{"compound": "Cu5AlZnGa", "space_group": "Fmm2, #42", "method": "r²SCAN", "remark": "doubtful: it includes the strain energy of another functional's geometry", "ΔE_mix vs. I4/mmm Cu5Zn2Ga and I4/mmm Cu5Al2Ga [meV/atom]": -3.756}